{"formula": "Si(100)-(2×1) with Br-saturated dimers (1 Br on each dimer Si)", "case": "one impact of a neutral 50 eV Ar atom, incident at 75° from the normal, on a line that passes 1.18 Å from Br 2.1 Å above the top and 0.66 Å from Br 2.1 Å above the top, slab at 0 K, at the moment of the greatest force on the projectile", "xc": "RPBE on r²SCAN geometries", "remark": "not checked against measurements; one trajectory, not a mean", "potential energy relative to the slab at rest and the projectile at infinity [eV]": 8.52}